Calculated properties

At the r2SCAN+rVV10 level, the reaction (O)2Zr(NMe2)2* + H2O → (O)2Zr(NMe2)(OH)* + HNMe2 (co-reactant's ligand exchange; following O-H* + Zr(NMe2)4 → O-Zr(NMe2)3* + HNMe2 and then O-H* + O-Zr(NMe2)3* → (O)2Zr(NMe2)2* + HNMe2; the grafted Zr is bonded to two O and one OH of the surface) on a-SiO$_{2}$ surface with an areal OH density of 4.1 × 10¹⁴ cm⁻² (1.45 nm² cell) (remark: one patch of a glass that a learned potential made) shows a Zr-O distance at the transition state (a bond that the reaction forms) of 2.38 Å, a H-O distance at the transition state (a bond that the reaction forms) of 2.15 Å, a H-N distance at the transition state (a bond that the reaction forms) of 1.63 Å, a O-H distance at the transition state (a bond that the reaction breaks, shorter of two) of 0.97 Å, a O-H distance at the transition state (a bond that the reaction breaks, longer of two) of 1.03 Å and a Zr-N distance at the transition state (a bond that the reaction breaks) of 2.13 Å.